DFT results

## CaPt3Sc2 (space group P4/mmm)
DFT (r2SCAN) results
energy of formation: -1.2 eV/atom

## AgPd2Sr2 (space group P4/mbm)
DFT (r2SCAN) results
energy of formation: -0.5 eV/atom